Simulation summary

Within r2SCAN, MnPd3Ga2 (P4/mmm) is found to have an electrons per atom (filled shells, Ga 4p) of 2.2 and a band centre from the Fermi level (filled shells, Ga 4p) of -4.32 eV.

Ba2CdReO6 (Fm-3m) was studied in r2SCAN, where its electrons per atom (filled shells, O 2p) equals 5.1 and its band centre from the valence band top (filled shells, O 2p) equals -4.38 eV.

Within r2SCAN, NiIr₃Ge₄ (Pm) is found to have an electrons per atom (filled shells, Ni 3d) of 8.9, a band centre from the Fermi level (filled shells, Ni 3d) of -1.95 eV, an electrons per atom (filled shells, Ir 5d) of 8.1, a band centre from the Fermi level (filled shells, Ir 5d) of -3.04 eV, an electrons per atom (filled shells, Ge 4s) of 1.4 and a band centre from the Fermi level (filled shells, Ge 4s) of -9.20 eV.

Within r2SCAN, V₃Cr₂Ga₂ (C2/m) is found to have an electrons per atom (filled shells, V 3d) of 3.9, a band centre from the Fermi level (filled shells, V 3d) of -1.55 eV, an electrons per atom (filled shells, Cr 3d) of 5.1, a band centre from the Fermi level (filled shells, Cr 3d) of -1.97 eV, an electrons per atom (filled shells, Ga 4s) of 1.1 and a band centre from the Fermi level (filled shells, Ga 4s) of -7.13 eV.

Within r2SCAN, Pd₃Cu₄Au (P4/mmm) is found to have an electrons per atom (filled shells, Pd 4d) of 9.5, a band centre from the Fermi level (filled shells, Pd 4d) of -2.56 eV, an electrons per atom (filled shells, Cu 3d) of 9.8, a band centre from the Fermi level (filled shells, Cu 3d) of -2.15 eV, an electrons per atom (filled shells, Au 5d) of 9.8 and a band centre from the Fermi level (filled shells, Au 5d) of -4.74 eV.

Ba8InGe2 (C2/m) was studied in r2SCAN, where its electrons per atom (filled shells, Ba 5p) equals 6.0, its band centre from the Fermi level (filled shells, Ba 5p) equals -14.59 eV, its electrons per atom (filled shells, In 5s) equals 1.7, its band centre from the Fermi level (filled shells, In 5s) equals -4.99 eV, its electrons per atom (filled shells, In 5p) equals 3.5 and its band centre from the Fermi level (filled shells, In 5p) equals -0.89 eV.

Within r2SCAN, Ce₂NiPdGe₄ (Amm2) is found to have an electrons per atom (filled shells, Pd 4d) of 9.2, a band centre from the Fermi level (filled shells, Pd 4d) of -4.05 eV, an electrons per atom (filled shells, Ge 4s) of 1.4, a band centre from the Fermi level (filled shells, Ge 4s) of -8.89 eV, an electrons per atom (filled shells, Ge 4p) of 2.8 and a band centre from the Fermi level (filled shells, Ge 4p) of -3.16 eV.

Within r2SCAN, La4NiGa3 (Pmm2) is found to have an electrons per atom (filled shells, Ga 4s) of 1.1, a band centre from the Fermi level (filled shells, Ga 4s) of -5.99 eV, an electrons per atom (filled shells, Ga 4p) of 2.2 and a band centre from the Fermi level (filled shells, Ga 4p) of -1.54 eV.

Within r2SCAN+rVV10, Ag₃AuTe₂ (Ibam) is found to have an electrons per atom (filled shells, Te 5p) of 4.7 and a band centre from the Fermi level (filled shells, Te 5p) of -2.86 eV.

Nb₂FeIn (P4/mmm) was studied in r2SCAN, where its electrons per atom (filled shells, Nb 4d) equals 4.3, its band centre from the Fermi level (filled shells, Nb 4d) equals -2.08 eV, its electrons per atom (filled shells, Fe 3d) equals 6.7, its band centre from the Fermi level (filled shells, Fe 3d) equals -2.12 eV, its electrons per atom (filled shells, In 5s) equals 1.0 and its band centre from the Fermi level (filled shells, In 5s) equals -6.33 eV.

Within r2SCAN+rVV10, C₂₈H₄₆Pb (P-1) is found to have an electrons per atom (filled shells, H 1s) of 0.7 and a band centre from the valence band top (filled shells, H 1s) of -5.42 eV.

Nb₃Fe₈Rh (P3m1) was studied in r2SCAN, where its electrons per atom (filled shells, Nb 4d) equals 4.3, its band centre from the Fermi level (filled shells, Nb 4d) equals -2.57 eV, its electrons per atom (filled shells, Fe 3d) equals 6.7, its band centre from the Fermi level (filled shells, Fe 3d) equals -2.66 eV, its electrons per atom (filled shells, Rh 4d) equals 8.3 and its band centre from the Fermi level (filled shells, Rh 4d) equals -2.84 eV.

Within r2SCAN+rVV10, Cs₄La₃CeS₈ (R-3m) is found to have an electrons per atom (filled shells, Cs 5p) of 6.0, a band centre from the valence band top (filled shells, Cs 5p) of -9.54 eV, an electrons per atom (filled shells, La 5d) of 1.7, an electrons per atom (filled shells, La 4f) of 0.2, a band centre from the valence band top (filled shells, La 4f) of -2.42 eV and an electrons per atom (filled shells, Ce 5d) of 1.7.

MgCrNi6 (P4/mmm) was studied in r2SCAN, where its electrons per atom (filled shells, Cr 3d) equals 5.1, its band centre from the Fermi level (filled shells, Cr 3d) equals -2.64 eV, its electrons per atom (filled shells, Ni 3d) equals 8.9 and its band centre from the Fermi level (filled shells, Ni 3d) equals -2.08 eV.

Within r2SCAN, Nb₃VW₄ (P4/mmm) is found to have an electrons per atom (filled shells, Nb 4d) of 4.3, a band centre from the Fermi level (filled shells, Nb 4d) of -2.17 eV, an electrons per atom (filled shells, V 3d) of 3.9, a band centre from the Fermi level (filled shells, V 3d) of -1.51 eV, an electrons per atom (filled shells, W 5d) of 5.0 and a band centre from the Fermi level (filled shells, W 5d) of -2.04 eV.

Within r2SCAN, BaCu₂Sn₂ (C2/m) is found to have an electrons per atom (filled shells, Sn 5p) of 3.3 and a band centre from the Fermi level (filled shells, Sn 5p) of -2.45 eV.

Within r2SCAN, TlPHS₃ (C2/m) is found to have an electrons per atom (filled shells, S 3p) of 4.5 and a band centre from the valence band top (filled shells, S 3p) of -2.41 eV.

C₇H₇Br₂N (P2₁/c) was studied in r2SCAN+rVV10, where its electrons per atom (filled shells, Br 4p) equals 5.1 and its band centre from the valence band top (filled shells, Br 4p) equals -1.46 eV.

Within r2SCAN+U, YFeCrO₅ (P2₁/c) is found to have an electrons per atom (filled shells, O 2p) of 5.0 and a band centre from the valence band top (filled shells, O 2p) of -3.23 eV.

CrVO₂Cl₂ (Pmm2) was studied in r2SCAN+U+rVV10, where its electrons per atom (filled shells, Cl 3p) equals 5.4 and its band centre from the valence band top (filled shells, Cl 3p) equals -3.09 eV.

BiRh₂Te₂ (P6₃/mmc) was studied in r2SCAN+rVV10, where its electrons per atom (filled shells, Bi 6s) equals 1.7, its band centre from the Fermi level (filled shells, Bi 6s) equals -11.57 eV, its electrons per atom (filled shells, Bi 6p) equals 3.1, its band centre from the Fermi level (filled shells, Bi 6p) equals -3.76 eV, its electrons per atom (filled shells, Rh 4d) equals 8.4 and its band centre from the Fermi level (filled shells, Rh 4d) equals -2.66 eV.

C₁₂H₁₂Br₂CuN₂ (C2/c) was studied in r2SCAN+rVV10, where its electrons per atom (filled shells, C 2p) equals 2.7, its band centre from the valence band top (filled shells, C 2p) equals -5.48 eV, its electrons per atom (filled shells, Br 4p) equals 5.6 and its band centre from the valence band top (filled shells, Br 4p) equals -1.47 eV.

Within r2SCAN, Sr₆GaN₅ (P6₃/mcm) is found to have an electrons per atom (filled shells, Ga 4s) of 0.9, a band centre from the valence band top (filled shells, Ga 4s) of -7.36 eV, an electrons per atom (filled shells, Ga 4p) of 1.2, a band centre from the valence band top (filled shells, Ga 4p) of -2.48 eV, an electrons per atom (filled shells, N 2p) of 4.7 and a band centre from the valence band top (filled shells, N 2p) of -1.08 eV.

HfTaNiSi2 (C2/m) was studied in r2SCAN, where its electrons per atom (filled shells, Hf 5d) equals 3.3, its band centre from the Fermi level (filled shells, Hf 5d) equals -3.07 eV, its electrons per atom (filled shells, Ta 5d) equals 4.2, its band centre from the Fermi level (filled shells, Ta 5d) equals -2.56 eV, its electrons per atom (filled shells, Ni 3d) equals 8.9 and its band centre from the Fermi level (filled shells, Ni 3d) equals -2.72 eV.